Calculated properties

compound & symmetry & theory & atomic volume [Å³/atom] \\
\hline
CuAuV₂O₆ & R3 & HSE06 & 12 \\